First-principles data

formula	case	functional	mean Se-Si bond length [angstrom]	mean Si-C bond length [angstrom]	mean Si-Si bond length [Å]	shortest intermolecular C···H distance [angstrom]	shortest intermolecular H···H distance [angstrom]	shortest intermolecular C···C distance [angstrom]
solid C16H48SeSi8 (SMILES C[Si](C)(C)[Si]1([Si](C)(C)C)[Se][Si]([Si](C)(C)C)([Si](C)(C)C)[Si](C)(C)[Si]1(C)C)	molecular solid crystallizing in P2/c, primitive cell containing 2 formula units	rev-vdW-DF2	2.361	1.891	2.359	2.86	2.32	3.69